- trigonal Sn6C5Ge (P3m1, #156), N-on-C substitution (site 5 of 5), 1-in-15 replacement: DFT (LDA) near-Fermi-level density of states (DOS, window half-width ≈ 0.4 eV) 0.235 states/eV per atom
- Si5Ge3 (P-43m), N substituting for Si (next to 3 Ge and 1 Si), 1 in 20: DFT-PBEsol cell parameter a 5.450 Å, avg. dopant–NN distance (4 neighbors) 2.072 Å, change in cell volume per atom -3.260 %
- Al (Fm-3m): DFT (LDA) near-Fermi-level density of states (DOS, window half-width ≈ 0.2 eV) 0.402 states/eV per atom
- AuCuIn2O4 (C2/m), (010) surface, 5.0 Å film: DFT-PBEsol nearest-neighbor distance averaged over all atoms 1.961 Å, geometric slab thickness excluding atomic radii 3.372 Å, shortest interatomic distance 1.823 Å
- WNbSi4, (001) thin film, ca. 12 Å thick, outermost silicon exchanged for arsenic: DFT-PBEsol near-Fermi-level density of states (DOS, window half-width ≈ 0.2 eV) 0.457 states/eV per atom
- Al6P3SbAs2 (Pm): PET-MAD-S 1.6 (machine-learned potential) formation energy from the elements -0.58 eV per atom
- monoclinic ZrMoTe4 (P2_1/m, #11): DFT-r2SCAN near-Fermi-level density of states (DOS, window half-width ≈ 0.4 eV) 0.365 states/eV per atom
- CdI2-type platinum diselenide, 2D slab, layer count 2: DFT (LDA) (remark: doubtful: the gap is so narrow that the bands may be crossed or inverted) calculated direct band gap 0.724 eV